Simulation summary

Calculations on Sn3Bi2 in P-3m1, trigonal with r²SCAN+rVV10 yield a magnetization M of 0.0 μB/atom.

With r²SCAN+U, we obtain for beta-iron(II) molybdate a magnetization M of 0.0 μB/atom.

With r2SCAN, we obtain for Ba3MgO4 in Cmcm a magnetization M of 0.0 μB/atom.

Calculations on CuGa3O6 in Pna2_1, orthorhombic with r2SCAN yield a magnetization M of 0.0 μB/atom.

Calculations on YPd3Bi3 in Cmc2_1, orthorhombic with r²SCAN+rVV10 yield a magnetization M of 0.0 μB/atom.

Calculations on ZnGa6PbAs8 in F-43m with r2SCAN yield a magnetization M of 0.0 μB/atom.

Calculations on Sc2Si5Sb3 in Cm, monoclinic with r²SCAN+rVV10 yield a magnetization M of 0.0 μB/atom.

Calculations on BiMnRhSe4 in Pnma, orthorhombic with r²SCAN+rVV10 yield a magnetization M of 0.0 μB/atom.